crystal; space group; case; theory; remark; work function φ [eV]
VTi2Si2Ge; Cmmm; (100) surface plane, 10.6 Å film; r²SCAN+rVV10; -; 4.12
Co2PtNi8; C2/m; (001) surface, 16.1 Å film; vdW-DF-C09; -; 3.97
CuUBa2O6; I4/m; (100) surface plane, 8.5 Å film; HISS; doubtful; 5.22
Mn4WNb; P-3m1; (10-10) surface plane, 4.1 Å film; DFT (PBEsol); doubtful; 4.37